First-principles data

crystal	symmetry	case	functional	density of states N(E) averaged over approximately E_F ± 0.4 eV [states/eV per atom]
BaZnAl3	No. 107	neutral Al self-interstitial, calculated in a cell of 45 atoms	DFT-r2SCAN	0.295
Zr5Pt3	P63/mcm	Nb substituting for Zr (8-fold site), 1 in 20	r2SCAN+rVV10+SOC	0.871